Calculations on B12Br12Cs2 [R-3] with r2SCAN and r2SCAN+rVV10 yield a highest polar LO phonon frequency of 994 cm^-1.

Calculations on barium magnesium fluoride (Ba2Mg7F18) [P-1] with r2SCAN yield a highest polar LO phonon frequency of 618 cm^-1.

Calculations on Cl3MoSe [C2/c] with r2SCAN+U+rVV10 and HSE06 yield a highest polar LO phonon frequency of 358 cm^-1.

With r2SCAN, we obtain for FO2ScSn [P4mm] a highest polar LO phonon frequency of 653 cm^-1.

Calculations on manganese hafnium tungsten oxide (Mn2HfWO8) [Cmmm] with r2SCAN+U and HSE06 yield a highest polar LO phonon frequency of 796 cm^-1.

With r2SCAN and r2SCAN+rVV10, we obtain for In2SeS2 [I41md] a highest polar LO phonon frequency of 332 cm^-1.

Calculations on iron oxide (Fe9O10) [P-1] with r2SCAN+U and HSE06 yield a highest polar LO phonon frequency of 596 cm^-1.

Calculations on Na2MnP5O15 [P21/m] with r2SCAN+U and HSE06 yield a highest polar LO phonon frequency of 1342 cm^-1.

With r2SCAN and r2SCAN+rVV10, we obtain for bismuth copper indium selenide (BiCu2InSe4) [I-42m] a highest polar LO phonon frequency of 213 cm^-1.

Calculations on SrCaAuBi intermetallic [F-43m] with r2SCAN and r2SCAN+rVV10 yield a highest polar LO phonon frequency of 157 cm^-1.

With r2SCAN+rVV10 and HSE06, we obtain for C22H12MnO8 [P-1] a highest polar LO phonon frequency of 3205 cm^-1.

With r2SCAN, we obtain for gold iridium sulfide (AuIrS2) [R-3m] a highest polar LO phonon frequency of 410 cm^-1.

With r2SCAN+U and PBEsol+U, we obtain for Sr3Cr2TiO9 [C2] a highest polar LO phonon frequency of 815 cm^-1.

With r2SCAN and r2SCAN+rVV10, we obtain for GeSSb4Te6 [P-3m1] a highest polar LO phonon frequency of 227 cm^-1.

Calculations on zinc beryllium sulfide (Zn3BeS4) [P-43m] with r2SCAN yield a highest polar LO phonon frequency of 529 cm^-1.

Calculations on calcium aluminum tantalum oxide (Ca2AlTaO6) [P21/c] with r2SCAN yield a highest polar LO phonon frequency of 793 cm^-1.

Calculations on CuH12N2O6Sn [P-1] with r2SCAN+rVV10 and HSE06 yield a highest polar LO phonon frequency of 3577 cm^-1.

With r2SCAN, we obtain for yttrium copper selenide (YCuSe2) [C2/m] a highest polar LO phonon frequency of 236 cm^-1.

With r2SCAN and r2SCAN+rVV10, we obtain for CdCl2O2Pb2 [C2/m] a highest polar LO phonon frequency of 522 cm^-1.

With r2SCAN and r2SCAN+rVV10, we obtain for SbScTe3 [Pnma] a highest polar LO phonon frequency of 258 cm^-1.

Calculations on BaCuFSe [P4/nmm] with r2SCAN yield a highest polar LO phonon frequency of 355 cm^-1.

With r2SCAN and r2SCAN+rVV10, we obtain for NH4BAsO4F [Cc] a highest polar LO phonon frequency of 3497 cm^-1.

Calculations on orthorhombic O3PbZr with r2SCAN yield a highest polar LO phonon frequency of 753 cm^-1.

Calculations on beta-F2Sn [P212121] with r2SCAN yield a highest polar LO phonon frequency of 511 cm^-1.